With ωB97M-V//ωB97X-D3(BJ), we obtain for gaseous CH2 (name: methylene) (remark: the singlet is spin-contaminated, so the true gap may differ much) an electronic energy of the singlet relative to the triplet of 0.35 eV.